Calculated properties

Q: What does DFT (r2SCAN) give for NiAuAg6In4 (space group Cm) (+1% biaxial strain in the (010) plane)?
A: The density of states within about 0.4 eV of the Fermi level is 0.342 states/eV per atom, the energy relative to the unstrained cell is 1.242 meV/atom and the mean in-plane stress, positive in tension is 1.073 GPa.

Task: estimate the DFT (r2SCAN) result for V₂TiHfO₈ (space group #6) ((001) in-plane biaxial strain of -3%).
Answer: density of states within about 0.4 eV of the Fermi level 0.148 states/eV per atom, spin polarisation near the Fermi level 99.66 % and largest spin moment on one atom 1.090 μB